Calculated properties

- Nb3N2 [Immm], temperature: 100: DFT-HSE06 (remark: without scattering by electrons; metallic, and in good metals electrons carry most of the heat; the lattice part leaves out scattering by electrons, so may be too high) highest principal lattice thermal conductivity at 100 K from the Peierls–Boltzmann equation with the HSE06 hybrid functional 100.29 W/(m K), mean lattice contribution to the thermal conductivity at 100 K with all elements monoisotopic (Boltzmann equation, HSE06) 90.70 W/(m K), lattice thermal conductivity κa at 100 K (Boltzmann transport, HSE06 hybrid functional) 100.29 W/(m K), HSE06 phonon thermal conductivity in the b direction at 100 K from Boltzmann transport theory 71.59 W/(m K), BTE-predicted c-direction phonon thermal conductivity κph at 100 K in HSE06 99.41 W/(m K)